DFT results

| Formula | Space group | System | Method | Result |
|---|---|---|---|---|
| InLiAs | P-3m1, trigonal | - | DFT (PBEsol) | cell volume per atom 23 Å3/atom |
| AgIrS2 | P-3m1 | - | DFT (r2SCAN) | crystallographic density Dx 8.625 g/cm³; mean nearest-neighbor separation 2.509 Å; unit-cell edge length a 3.634 Å; c-axis length 6.129 Å; average distance from the Ag site to its 8 nearest neighbors 2.887 Å |
| K2Rb2SeS | Pmn2_1, orthorhombic | (010) plane strained biaxially by +1%, remaining dimensions unchanged | DFT (r2SCAN) | wavenumber of the lowest-lying optical phonon at the Brillouin zone centre (negative if imaginary) 44.34 cm-1; mean high-frequency relative permittivity 3.321; long-wavelength index of refraction (isotropic average) 1.823 |
| Sr3Ba3O2S4 | Cm, monoclinic | - | GW (G₀W₀@r²SCAN) | computed bandgap 3.8 eV |